An O atom (bonded to 1 In, 1 Ga and 1 Zn; 2.51 Å from the defect) at interstitial H (charge -1; as a hydroxyl; nearest metals Zn at 2.3 Å, In at 2.6 Å, In at 2.7 Å, In at 3.0 Å and In at 3.0 Å) in amorphous In-Ga-Zn oxide (In:Ga:Zn = 2:1:1) was studied in HSE06 on r²SCAN geometries (remark: such values missed their lab check; a learned potential made the glass; it may ionize in a larger cell; metals trap two of the electrons, and in HSE06 such forms are almost never as stable as charge +1), where its ¹⁷O quadrupolar coupling constant C_Q equals 4.85 MHz. Within HSE06 on r²SCAN geometries, an O atom (bonded to 4 In; 3.58 Å from the defect) at an O vacancy (charge +2; the missing O was bonded to 4 In; nearest metals In at 2.0 Å, In at 2.4 Å, In at 2.5 Å, In at 2.7 Å and In at 3.2 Å) in amorphous form of In₂O₃ (remark: such values missed their lab check; a learned potential made the glass; includes a lasting rearrangement of the glass; the sign means little, as η is near 1) is found to have a ¹⁷O quadrupolar coupling constant C_Q of -2.56 MHz. Within LAK on r²SCAN geometries, an O atom (bonded to 3 In; 3.48 Å from the defect) at interstitial H (charge +1; as a hydroxyl; nearest metals Zn at 2.5 Å, Ga at 2.5 Å, In at 2.6 Å, In at 2.8 Å and In at 2.9 Å) in amorphous In-Ga-Zn-O (In:Ga:Zn = 3:1:2) (remark: such values missed their lab check; a learned potential made the glass) is found to have a ¹⁷O quadrupolar coupling constant C_Q of 3.51 MHz. Within r²SCAN, an O atom (bonded to 1 In, 1 Ga and 1 Zn; to 2 In, 1 Ga and 1 Zn without the defect; 2.78 Å from the defect) at an O vacancy (charge +2; the missing O was bonded to 1 In, 1 Ga and 1 Zn; nearest metals Zn at 2.1 Å, Ga at 2.7 Å, In at 2.9 Å, Zn at 3.4 Å and Ga at 3.5 Å) in amorphous In-Ga-Zn oxide (In:Ga:Zn = 1:2:1) (remark: such values missed their lab check; a learned potential made the glass; includes a lasting rearrangement of the glass) is found to have a ¹⁷O quadrupolar coupling constant C_Q of -2.80 MHz and a η_Q of 0.66. Within r²SCAN, an O atom (bonded to 4 In; 3.71 Å from the defect) at interstitial H (charge +1; as a hydroxyl; nearest metals In at 2.4 Å, In at 2.8 Å, Zn at 2.8 Å, In at 2.8 Å and In at 2.9 Å) in amorphous In-Ga-Zn-O (In:Ga:Zn = 3:1:1) (remark: such values missed their lab check; a learned potential made the glass) is found to have a ¹⁷O quadrupolar coupling constant C_Q of 2.83 MHz and a η_Q of 0.71. An O atom (bonded to 2 In, 1 Ga and 1 Zn at 1.94 to 2.22 Å) in amorphous In-Ga-Zn-O (In:Ga:Zn = 5:1:6) (defect-free quenched configuration #2) was studied in r²SCAN with semicore states (remark: such values missed their lab check; a learned potential made the glass), where its ¹⁷O quadrupolar coupling constant C_Q equals -1.29 MHz. Within LAK on r²SCAN geometries, an O atom (bonded to 1 In, 1 Ga and 1 Zn; to 2 In, 1 Ga and 1 Zn without the defect; 3.99 Å from the defect) at an O vacancy holding two H (charge +2; as one H on metal and a hydroxyl; the missing O was bonded to 2 Ga and 1 Zn; nearest metals Ga at 1.8 Å, Zn at 1.9 Å, Ga at 2.4 Å, In at 2.8 Å and Zn at 3.6 Å) in non-crystalline InGaZnO₄ formed by cooling at 270 kelvin per picosecond (remark: such values missed their lab check; a learned potential made the glass; includes a lasting rearrangement of the glass) is found to have a ¹⁷O quadrupolar coupling constant C_Q of 3.77 MHz. Within HSE06 on r²SCAN geometries, an O atom (bonded to 2 Ga and 1 Zn at 1.79 to 1.95 Å) in amorphous In-Ga-Zn oxide (In:Ga:Zn = 3:2:1) (defect-free, quenched sample 1) (remark: such values missed their lab check; a learned potential made the glass) is found to have a ¹⁷O quadrupolar coupling constant C_Q of 4.18 MHz. Within LAK on r²SCAN geometries, an O atom (bonded to 3 Ga; 3.06 Å from the defect) at interstitial H (charge -1; as H on metal; nearest metals Ga at 1.5 Å, Ga at 1.9 Å, Ga at 2.9 Å, Ga at 3.2 Å and Ga at 3.3 Å) in amorphous form of Ga₂O₃ (remark: such values missed their lab check; a learned potential made the glass; usually not the lowest form at this charge) is found to have a ¹⁷O quadrupolar coupling constant C_Q of 5.29 MHz. An O atom (bonded to 3 In; 3.37 Å from the defect) at an O vacancy (charge 0; the missing O was bonded to 3 In and 1 Ga; nearest metals Ga at 1.8 Å, In at 2.0 Å, In at 2.4 Å, In at 2.5 Å and Ga at 3.5 Å) in amorphous In-Ga-Zn-O (In:Ga:Zn = 2:1:2) was studied in LAK on r²SCAN geometries (remark: such values missed their lab check; a learned potential made the glass), where its ¹⁷O quadrupolar coupling constant C_Q equals 5.34 MHz. An O atom (bonded to 1 In and 2 Ga at 1.81 to 2.15 Å) in amorphous In-Ga oxide (In:Ga = 1:1) (defect-free, quenched sample 4) was studied in LAK on r²SCAN geometries (remark: such values missed their lab check; a learned potential made the glass), where its ¹⁷O quadrupolar coupling constant C_Q equals 3.61 MHz. Within LAK on r²SCAN geometries, an O atom (bonded to 1 Ga and 3 Zn; to 1 Ga and 2 Zn without the defect; 2.95 Å from the defect) at an O vacancy (charge +2; the missing O was bonded to 2 Ga and 2 Zn; nearest metals Ga at 2.1 Å, Zn at 2.4 Å, Zn at 2.8 Å, Ga at 3.0 Å and Zn at 3.4 Å) in Ga-Zn-O in the amorphous phase (Ga:Zn at. ratio 1:2) (remark: such values missed their lab check; a learned potential made the glass; includes a lasting rearrangement of the glass) is found to have a ¹⁷O quadrupolar coupling constant C_Q of -2.91 MHz. An O atom (bonded to 1 Ga and 3 Zn at 1.91 to 2.23 Å) in amorphous In-Ga-Zn-O (In:Ga:Zn = 1:3:6) (defect-free quenched configuration #2) was studied in LAK on r²SCAN geometries (remark: such values missed their lab check; a learned potential made the glass), where its ¹⁷O quadrupolar coupling constant C_Q equals 1.37 MHz. An O atom (bonded to 1 In and 2 Ga; 3.64 Å from the defect) at interstitial H (charge +1; as a hydroxyl; nearest metals Ga at 2.4 Å, Ga at 2.6 Å, In at 2.6 Å, Ga at 2.8 Å and Ga at 2.9 Å) in amorphous In-Ga-Zn-O (In:Ga:Zn = 1:4:1) was studied in LAK on r²SCAN geometries (remark: such values missed their lab check; a learned potential made the glass; includes a lasting rearrangement of the glass), where its ¹⁷O quadrupolar coupling constant C_Q equals 6.48 MHz. Within HSE06 on r²SCAN geometries, an O atom (bonded to 4 In; 2.95 Å from the defect) at an O vacancy holding one H (charge -1; as H on metal; the missing O was bonded to 3 In; nearest metals In at 1.5 Å, In at 2.1 Å, In at 2.4 Å, Zn at 2.4 Å and In at 3.6 Å) in In-Zn-O in the amorphous phase (In:Zn at. ratio 2:1) (remark: such values missed their lab check; a learned potential made the glass; it may ionize in a larger cell; metals trap two of the electrons, and in HSE06 such forms are almost never as stable as charge +1; includes a lasting rearrangement of the glass) is found to have a ¹⁷O quadrupolar coupling constant C_Q of -2.18 MHz. An O atom (of a hydroxyl; neighbours Zn at 2.04 Å (which has 4 O), Zn at 2.06 Å (3 O), Zn at 2.10 Å (5 O); H at 0.970 Å; 0.97 Å from the defect) at interstitial H (charge -1; as a hydroxyl; nearest metals Zn at 2.5 Å, Zn at 2.5 Å, Zn at 2.6 Å, Zn at 2.6 Å and In at 2.7 Å) in In-Zn-O in the amorphous phase (In:Zn at. ratio 1:2) was studied in HSE06 on r²SCAN geometries (remark: such values missed their lab check; a learned potential made the glass; it may ionize in a larger cell; metals trap two of the electrons, and in HSE06 such forms are almost never as stable as charge +1), where its ¹⁷O quadrupolar coupling constant C_Q equals -6.59 MHz and its η_Q equals 0.27.